Hf4Co7Ge6 (Im-3m) (-1.2% biaxial strain in the (110) plane) was studied in PBE (remark: doubtful: the average over energy may be far from the value at the Fermi level itself, and can even change the other way), where its density of states within about 0.4 eV of the Fermi level equals 0.435 states/eV per atom.
KSc2AgS4 (P2/m) was studied in PET-MAD-S 1.6 (machine-learned potential) (remark: without LO-TO splitting), where its highest zone-center phonon equals 347 cm⁻¹.
Within MACE-MPA-0 (machine-learned potential), GaAlSb2 (P3m1) is found to have a formation energy of -0.17 eV per atom.
Within rev-vdW-DF2, Sn2CTe2 (I4/mmm) is found to have a calculated band gap of 0.00 eV.
Within LDA, hcp cadmium (at 4 GPa) is found to have a density of states within about 0.2 eV of the Fermi level of 0.194 states/eV per atom and a mean Fermi velocity of 14.42 10⁵ m/s.
Si5GeN8 (Pm) (-3% biaxial strain in the (001) plane) was studied in LDA, where its electron effective mass equals 0.89 electron masses.
LuScGaN3 (I4mm) was studied in PET-OMAD-S (machine-learned potential), where its volume equals 11.3 Å³ per atom.
CsRbCd2F6 (Fm-3m) (+2% uniaxial strain along [111]) was studied in PBE, where its volume equals 18.7 Å³ per atom.
Within LDA, Al3BN4 (P-43m) is found to have a static dielectric constant of 9.6.
In2S3 (R-3c) (+1.6% biaxial strain in the (0001) plane) was studied in PBE, where its lowest optical phonon at the zone centre (negative if imaginary) equals 59.13 cm⁻¹.
InGaAs2 (P3m1) was studied in PET-OMat-S (machine-learned potential) (remark: without LO-TO splitting), where its highest zone-center phonon equals 229 cm⁻¹.
Within HSE06@PBE, SnGe3O8 (C2/m) (-0.5% uniaxial strain along [001]) is found to have a calculated smallest direct gap of 3.418 eV.
Within LAK, NiCu4 (C2/m) (+1.5% biaxial strain in the (001) plane) is found to have a density of states within about 0.2 eV of the Fermi level of 0.450 states/eV per atom.
Within PBE, ScRuFe2O6 (R3) is found to have a volume of 10.8 Å³ per atom.
Within r²SCAN, zirconium tetrachloride (P2/c) (remark: doubtful) is found to have an electron effective mass of 3.22 electron masses.
Co2PtNiSi4 (Pm) was studied in GFN1-xTB (tight binding) (remark: doubtful: it relaxed to a cell whose proportions differ from the given one's by over 8%), where its lowest optical phonon at the zone centre (negative if imaginary) equals 84.91 cm⁻¹.
Within r²SCAN, HfNbO4 (P21) is found to have a density of states within about 0.4 eV of the Fermi level of 0.462 states/eV per atom.
CuAu-ordered Ga2SbAs (+1.12% shear strain between [110] and [001]) was studied in PBE (remark: without LO-TO splitting), where its highest zone-center phonon equals 225 cm⁻¹.
Within PBE, PbSiGe2 (R3m) (-3% biaxial strain in the (11-20) plane, other dimensions held) is found to have a mean distance to the nearest neighbour of 2.465 Å, a shortest distance from Si to its first shell of neighbours of 2.373 Å and a longest distance from Si to its first shell of neighbours of 2.505 Å.
Within PBE, CsCrP2Se7 (C2) (+0.5% uniaxial strain along [100]) is found to have a largest spin moment on one atom of 2.845 μB, an energy relative to the unstrained cell of 0.111 meV/atom and a uniaxial stress, positive in tension of 0.217 GPa.
Within r²SCAN, Ga4PAs2Sb (P3m1) is found to have a lowest optical phonon at the zone centre (negative if imaginary) of 43.49 cm⁻¹.
Within PBEsol, strontium iron niobate (P4/mmm) is found to have a density of states within about 0.2 eV of the Fermi level of 0.280 states/eV per atom, a spin polarisation near the Fermi level of -41.19 % and a largest spin moment on one atom of 2.830 μB.
silica (Fd-3m) (+3.6% uniaxial strain along [001]) was studied in PBE+D3(BJ), where its calculated band gap equals 5.31 eV. When unstrained SiO2 (phase not stated) is measured, the band gap is 9.0 eV (300 K).
Within MACE-MPA-0 (machine-learned potential), Sr2Sn2O5Te (I422) (at 2 GPa) is found to have a volume of 16.9 Å³ per atom.